Computed values

Compound, Symmetry, System, Method, Remark, Result
amorphous GaZnO_x (Ga/Zn = 1/5), -, "O atom (neighbours Ga at 1.84 Å (which has 4 O), Ga at 1.88 Å (4 O), Ga at 1.97 Å (3 O); 3.52 Å from the defect) at an O vacancy (charge 0; the missing O was bonded to 1 Ga and 3 Zn; nearest metals Ga at 1.6 Å, Zn at 1.7 Å, Zn at 2.6 Å, Zn at 2.8 Å and Ga at 3.2 Å)", LAK ΔSCF on r2SCAN geometries, not checked against measurements; a learned potential made the glass, ΔBE(O 1s) relative to the O mean in the defect-free film 0.22 eV
baddeleyite (ZrO2), -, "Y-Y pair (Y_Zr–Y_Zr), charge 0, atom: O with 1 O at 1.49 Å, 1 Zr at 2.21 Å and 1 Y at 2.23 Å, 2.2 Å from the defect", r2SCAN ΔSCF, such values missed their lab check, "O 1s XPS chemical shift vs. the equivalent site in the defect-free crystal 2.50 eV; ΔEB(O 1s) relative to the perfect-crystal O site average 2.28 eV; initial-state component of the oxygen 1s XPS chemical shift, referenced to the same crystallographic site in the defect-free host 2.29 eV; core-hole screening component of the oxygen 1s XPS chemical shift vs. the same crystallographic site in the defect-free crystal 0.21 eV"
α-quartz SiO2, "P3_221, #154", "Ga-Na pair (Ga_Si–Na_i), charge 0, atom: O with 1 Si at 1.59 Å, 1 Ga at 1.85 Å and 1 Na at 2.16 Å, 1.8 Å from the defect", PBEsol ΔSCF on r2SCAN geometries, such values missed their lab check, O 1s core-level shift (CLS) referenced to the ideal bulk crystal -1.00 eV
hexagonal La2O3, -, "Hf-O pair (Hf_La–O_i), charge -1, atom: O with 1 Hf at 2.03 Å and 3 La at 2.49 to 2.58 Å, 2.0 Å from the defect", PBEsol ΔSCF on r2SCAN geometries, such values missed their lab check, O 1s XPS chemical shift vs. the equivalent site in the defect-free crystal 0.36 eV; ΔEB(O 1s) relative to the perfect-crystal O site average 0.48 eV
non-crystalline HfO2 layer over a non-crystalline InGaZnO4 underlayer, -, O atom (bonded to 1 O at 1.48 Å and 3 Hf at 2.18 to 2.66 Å; 5.3 Å from the defect's centre; 4.0 Å into the amorphous HfO2 from the interface) at an O vacancy with added 2 F (charge +2; 0.9 Å into the amorphous HfO2 from the interface) in a stack, PBEsol ΔSCF on HSE06 geometries, atoms' shifts narrowly missed their lab check; one small model of the interface; includes a wider rearrangement of the stack; atoms move off their sites; a final state kept from drawing electrons into an empty level, "core-level shift (CLS) of O 1s from its mean binding energy inside the pristine (defect-free) amorphous HfO2 2.43 eV; O 1s initial-state shift with respect to the average binding energy in the interior of the amorphous HfO2 without the defect 2.41 eV; ΔBE(O 1s), final-state component, w.r.t. avg. BE inside defect-free a-HfO2 0.02 eV"
amorphous indium gallium zinc oxide with an atomic ratio of In:Ga:Zn = 2:1:3, -, "O atom (neighbours Ga at 1.91 Å (which has 4 O), Zn at 2.10 Å (4 O), Zn at 2.17 Å (4 O), In at 2.26 Å (5 O); 2.95 Å from the defect) at interstitial H (charge -1; as H on metal; nearest metals Zn at 1.7 Å, Zn at 1.8 Å, Zn at 1.9 Å, Ga at 3.5 Å and In at 3.5 Å)", r2SCAN ΔSCF, "not checked against measurements; a learned potential made the glass; usually not the lowest form at this charge; includes a lasting rearrangement of the glass; without the cell's charged background, about 0.2 eV higher per unit of positive charge", ΔBE(O 1s) relative to the O mean in the defect-free film 0.42 eV
hydroxylated monoclinic HfO2 (-111) facet with 2.3 terminal OH and 2.3 μ-OH groups per nm², -, "O atom (bonded to C; one of 3 alike) of intact adsorbed dicobalt hexacarbonyl tert-butylacetylene, areal coverage of 0.76 per square nanometer", r2SCAN ΔSCF on r2SCAN+rVV10 geometries, "not checked against measurements; less sure, as electrons probably drifted into a level that the hole pulls down", core-level O 1s binding-energy shift (relative to O bonded to C in gaseous CCTBA) -0.22 eV; final-state (screening) part of the O 1s shift (relative to O bonded to C in gaseous CCTBA) -0.86 eV
amorphous HfO2 on amorphous Al2O3, -, O atom (bonded to 3 Al at 1.73 to 1.94 Å; 3.7 Å from the defect's centre; 3.7 Å into the amorphous Al2O3 from the interface) at interstitial H (charge -1; 4.7 Å into the amorphous Al2O3 from the interface) in a stack, r2SCAN ΔSCF on HSE06 geometries, atoms' shifts narrowly missed their lab check; one small model of the interface; not converged with the cell's size, O 1s CLS vs. the same atom with the defect absent -0.45 eV
melt-quenched amorphous InGaZnO4 (quench rate 270 K/ps), -, "O atom (neighbours Ga at 1.92 Å (which has 4 O), Zn at 2.16 Å (4 O), In at 2.16 Å (6 O), In at 2.23 Å (5 O); 1.53 Å from the defect) at an O vacancy (charge +2; the missing O was bonded to 1 In and 2 Ga; nearest metals Ga at 2.0 Å, In at 2.1 Å, In at 2.8 Å, Ga at 3.0 Å and Ga at 3.1 Å)", LAK ΔSCF on r2SCAN geometries, "not checked against measurements; a learned potential made the glass; without the cell's charged background, about 0.2 eV higher per unit of positive charge", ΔBE(O 1s) relative to the O mean in the defect-free film 1.15 eV
amorphous GaZnO_x (Ga/Zn = 2/1), -, "O atom (neighbours Ga at 1.83 Å (which has 4 O), Ga at 1.86 Å (4 O), Zn at 1.89 Å (4 O)), undefected host, quenched structure no. 5", LAK ΔSCF on r2SCAN geometries, not checked against measurements; a learned potential made the glass, ΔBE(O 1s) relative to the O mean in the defect-free film 0.14 eV
4H-SiC(1-100)/SiO2 interface structure, -, O atom (bonded to 1 C at 1.47 Å and 1 Si at 1.65 Å with an angle of 128°; 5.0 Å from the defect's centre; 1.2 Å into the amorphous SiO2 from the interface) at an O vacancy (charge 0; 0.3 Å into the amorphous SiO2 from the interface) in a stack, HSE06 ΔSCF, atoms' shifts narrowly missed their lab check; one small model of the interface, O 1s CLS vs. the same atom with the defect absent 0.03 eV
amorphous GaZnO_x (Ga/Zn = 1/2), -, "O atom (neighbours Ga at 1.82 Å (which has 4 O), Zn at 1.91 Å (5 O), Zn at 1.91 Å (4 O); 3.08 Å from the defect) at an O vacancy holding two H (charge 0; as two H on metals; the missing O was bonded to 1 Ga and 3 Zn; nearest metals Zn at 2.0 Å, Ga at 2.2 Å, Zn at 2.3 Å, Zn at 2.3 Å and Ga at 3.3 Å)", HSE06 ΔSCF on r2SCAN geometries, not checked against measurements; a learned potential made the glass, ΔBE(O 1s) relative to the O mean in the defect-free film -0.26 eV